{"formula": "Zr3CN", "sg": "R-3", "case": "+1.6% uniaxial strain along [0001]", "xc": "r²SCAN+SOC", "electronic DOS in a window of about ±0.2 eV centered on the Fermi energy [states/eV per atom]": 0.678}
{"formula": "CoAl3", "sg": "P4/mmm", "case": "+2.4% biaxial strain in the (001) plane", "xc": "r²SCAN+rVV10", "electronic DOS in a window of about ±0.2 eV centered on the Fermi energy [states/eV per atom]": 0.458, "average Fermi velocity [10⁵ m/s]": 5.628, "average in-plane stress (σxx + σyy)/2 (tensile > 0) [GPa]": 4.682}
{"formula": "Au4GaPb", "sg": "R3", "case": "at 12 GPa", "xc": "rSCAN", "electronic DOS in a window of about ±0.2 eV centered on the Fermi energy [states/eV per atom]": 0.279}
{"formula": "Fe5Co2", "sg": "Fmmm", "case": "-1.2% biaxial strain in the (001) plane", "xc": "DFT (PBE)", "electronic DOS in a window of about ±0.2 eV centered on the Fermi energy [states/eV per atom]": 0.843, "near-EF spin polarization [%]": -9.64, "largest local spin magnetic moment μ_spin [Bohr magnetons]": 2.625, "E_strained − E_unstrained [meV per atom]": 3.745, "average in-plane stress (σxx + σyy)/2 (tensile > 0) [GPa]": -4.393}